Calculated properties

| compound | system | method | result |
|---|---|---|---|
| the reactant complex of the gas-phase protolysis W(CH3)4(NH2)2 + NH3 → W(CH3)3(NH2)3 + CH4 | singlet | ωB97X-D3(BJ) | W–C separation for the bond that undergoes scission in the reaction 2.23 Å; W-C Mayer bond order (bond broken by the reaction) 0.96; H–N separation for the bond that undergoes scission in the reaction 1.01 Å; H-N Mayer bond order (bond broken by the reaction) 0.95; separation of the tungsten and nitrogen atoms between which the reaction forms a bond 2.33 Å; Mayer bond order for the tungsten–nitrogen bond established in the course of the reaction 0.49 |
| gas-phase protonolysis TS for W(CH₃)₆ + CH₃OH → W(CH₃O)(CH₃)₅ + CH₄ | on the singlet potential energy surface | ωB97X-D3(BJ) | breaking W–C bond length 2.46 Å; breaking-bond W-C MBO 0.61; breaking H–O bond length 1.22 Å; breaking-bond H-O MBO 0.43; r(W–O) for the bond being formed 2.21 Å; Mayer bond order of the developing tungsten–oxygen bond 0.49 |